Computed values

formula & theory & remark & log10 k$_{des}$ (s⁻¹) at 200 °C & log10 k$_{des}$ (s⁻¹) at 300 °C & log10 k$_{des}$ (s⁻¹) at 400 °C \\
\hline
adsorbed SiHCl$_3$ on Si-terminated NiSi$_2$(111) & detailed balance with unit sticking on rev-vdW-DF2 & this method missed its lab check on binding energies & 12.3 & 12.9 & 13.2 \\
NbCl4 adsorbed on Si-terminated NbSi2(10-12) & detailed balance with unit sticking on rev-vdW-DF2 & this method missed its lab check on binding energies & -11.5 & -6.3 & -2.6 \\